Q: What does TASK give for B4 MgSe (uniaxial [11-20] strain of -0.75%)?
A: The direction-averaged hole mass mh (harmonic mean) is 0.771 m0.

Task: estimate the DFT (PBEsol) result for wurtzite ZnTe (P63mc) (+1.5% biaxial strain in the (11-20) plane).
Answer: direction-averaged hole mass mh (harmonic mean) 0.217 m0, strain energy 3.256 meV per atom and average in-plane stress (tensile positive) 1.421 GPa
In experiments on unstrained ZnTe (zincblende, F-43m), the hole mass is 0.65 m_e (300 K).

Q: What does rVV10 give for C2H8N4O3 (P21/c) (at 1.5 GPa) (remark: doubtful)?
A: The direction-averaged hole mass mh (harmonic mean) is 3.437 m0.

Task: estimate the DFT-LDA result for Al2ZnO4 spinel (+3% [001]/[110] shear strain).
Answer: direction-averaged hole mass mh (harmonic mean) 0.917 m0

Task: estimate the PBEsol+U result for LiUO3 (R-3c).
Answer: direction-averaged hole mass mh (harmonic mean) 2.049 m0 and largest local magnetic moment (spin contribution) 1.091 μ_B

Q: What does DFT (PBEsol) give for BiCd2AcO6 (R3, #146) ((0001) plane strained biaxially by -2.4%) (remark: doubtful)?
A: The direction-averaged hole mass mh (harmonic mean) is 2.744 m0.

Q: What does r²SCAN+rVV10 give for PbSnLa4O10 (P2/m, #10)?
A: The direction-averaged hole mass mh (harmonic mean) is 1.836 m0.

Task: estimate the r2SCAN meta-GGA result for YAgS2 (Amm2, #38) (remark: doubtful).
Answer: direction-averaged hole mass mh (harmonic mean) 1.554 m0

Q: What does AK13 give for ZnMgCd6S6Se2 (Fmm2, #42) ((010) plane strained biaxially by +3.6%, remaining dimensions unchanged)?
A: The direction-averaged hole mass mh (harmonic mean) is 0.709 m0.

Task: estimate the GFN1-xTB (tight binding) result for 21R-SiC (R3m, #160) (+6.75% [1-100]/[0001] shear strain).
Answer: direction-averaged hole mass mh (harmonic mean) 0.886 m0, strain energy 18.80 meV per atom and stress in shear 7.887 GPa
Experimentally, SiC (6H, P63mc) has a hole mass of 1 m_e (p-type, Hall measurements).

Task: estimate the DFT (PBEsol) result for InGaY4N6 (C2/m, #12).
Answer: direction-averaged hole mass mh (harmonic mean) 0.548 m0

Task: estimate the DFT (PBEsol) result for TaYN2O (P4mm, #99) (P = 2.5 GPa).
Answer: direction-averaged hole mass mh (harmonic mean) 0.403 m0

Task: estimate the AK13 result for HfAg3NaTe4 (P-43m, #215) (uniaxial [001] strain of +1.6%).
Answer: direction-averaged hole mass mh (harmonic mean) 0.754 m0

Q: What does HSE06 hybrid DFT give for Rb2SrCdP2 (P-4m2) (remark: doubtful)?
A: The direction-averaged hole mass mh (harmonic mean) is 1.741 m0.

Q: What does OFR2 give for Ca4AsS2Cl (I4/mmm)?
A: The direction-averaged hole mass mh (harmonic mean) is 0.540 m0.

Task: estimate the SCAN result for GaKFr2Cl6 (Fm-3m, #225) (remark: doubtful).
Answer: direction-averaged hole mass mh (harmonic mean) 2.402 m0

Q: What does r2SCAN meta-GGA give for Al3Ga4P6As (R3m, #160) ((10-10) plane strained biaxially by +0.5%)?
A: The direction-averaged hole mass mh (harmonic mean) is 0.350 m0, the strain energy is 0.541 meV per atom and the average in-plane stress (tensile positive) is 0.901 GPa.

Task: estimate the vdW-DF-C09 result for Al2IBr (C2/m, #12) (in the Ga2IBr lattice).
Answer: direction-averaged hole mass mh (harmonic mean) 0.290 m0

Q: What does DFT (PBEsol) give for MnRb2I4 (I4/mmm, #139) (remark: not the ground state)?
A: The direction-averaged hole mass mh (harmonic mean) is 0.357 m0, the Voigt–Reuss–Hill shear modulus is 5.46 GPa, the E_VRH is 14.60 GPa, the second-order elastic constant C11 is 27.83 GPa, the second-order elastic constant C12 is 6.88 GPa and the second-order elastic constant C13 is 9.52 GPa.

Task: estimate the PBEsol+D3 result for N (P63/mmc) (-2% biaxial strain in the (0001) plane) (remark: doubtful).
Answer: direction-averaged hole mass mh (harmonic mean) 3.451 m0

Q: What does r²SCAN+D3(BJ) give for CClN (Pmmn, #59) (in the CBrN lattice) (remark: doubtful)?
A: The direction-averaged hole mass mh (harmonic mean) is 4.386 m0.

Q: What does r2SCAN meta-GGA give for Mg4SeSTe2 (P1) (remark: doubtful)?
A: The direction-averaged hole mass mh (harmonic mean) is 0.550 m0.

Task: estimate the DFT (PBEsol) result for K7Au5Sb4O16 (P2) (on the lattice of K7Ag5Sb4O16).
Answer: direction-averaged hole mass mh (harmonic mean) 2.284 m0

Q: What does TASK give for CuPN2 (I-42d) (+0.8% biaxial strain in the (100) plane) (remark: doubtful)?
A: The direction-averaged hole mass mh (harmonic mean) is 2.233 m0.